First-principles data

## monoclinic Cd2Mg3S6Zn [#8]
DFT-HSE06 results
calculated band gap: 3.2 eV